Simulation summary

We ran r2SCAN+rVV10 on K2RuO2F in P-3m1 and found that its density of electronic states g(E) within roughly 0.2 eV on either side of the Fermi level is 0.453 states/eV per atom, its degree of spin polarisation around E_F is -96.29 % and its largest local magnetic moment (spin contribution) is 0.791 Bohr magnetons.

We ran HSE06 on fluorite-type AuIn2 (+0.75% uniaxial strain parallel to [110]) and found that its density of electronic states g(E) within roughly 0.2 eV on either side of the Fermi level is 0.306 states/eV per atom, its Fermi velocity averaged over the Fermi surface is 13.81 10⁵ m/s, its E_strained − E_unstrained is 0.320 meV/atom and its uniaxial stress (tension positive) is 0.403 GPa.